Computed values

When VWS4 [#187] is calculated with DFT-PBEsol, the average DOS within approximately ±0.4 eV of the Fermi level is 0.317 states/eV per atom, the electron spin polarization in an energy window around EF is -16.93 % and the largest local magnetic moment (spin contribution) is 0.774 μB.